Calculated properties

| compound | symmetry | method | formation energy [eV/atom] |
|---|---|---|---|
| LaTh | P4/mmm, No. 123 | r2SCAN | 0.06 |
| SrZnO2 (strontium zinc oxide) | P3121, No. 152 | r2SCAN | -2.30 |